{"compound": "InGaZnO4 (amorphous, low density, 4.75 g/cm³)", "system": "O atom (bonded to 1 In, 1 Ga and 1 Zn; 3.31 Å from the defect) at an O vacancy holding one H (charge +1; as H on metal; the missing O was bonded to 2 In and 1 Ga; nearest metals Ga at 1.9 Å, In at 2.4 Å, In at 2.9 Å, Zn at 3.3 Å and Zn at 4.0 Å)", "method": "r2SCAN", "remark": "not checked against measurements; a learned potential made the glass; without the cell's charged background, about 0.2 eV higher per unit of positive charge; with the core hole its sign may differ", "initial-state oxygen 1s core-electron binding energy minus its mean value in the film without defects [eV]": 0.27, "change in the atom's initial-state O 1s binding energy on introducing the defect [eV]": 0.01}